Computed values

- BiGaSe₃(010) (Ama2, orthorhombic): r2SCAN+D4 surface formation energy 0.10 J/m^2
- MnAs₂O₆(101̄1) (P3̄1m, trigonal): r2SCAN+rVV10 surface formation energy 1.15 J/m^2
- C₆H₆O₈N₄F₄(110) (P2₁/c, monoclinic): r2SCAN+rVV10 surface formation energy 0.20 J/m^2
- Cu₆TaNbS₈(001) (P4̄m2, tetragonal): r²SCAN surface formation energy 0.50 J/m^2
- Zr₃Fe₄Si₄(015) (Immm, orthorhombic): r²SCAN surface formation energy 2.08 J/m^2
- cubic spinel AgIn₅S₈(311) (F4̄3m, cubic): r²SCAN surface formation energy 0.45 J/m^2
- MgHf₂N₃(203) (Pnma, orthorhombic): r²SCAN surface formation energy 1.53 J/m^2
- MgHg₂(110) (I4/mmm, tetragonal): PBEsol surface formation energy 0.40 J/m^2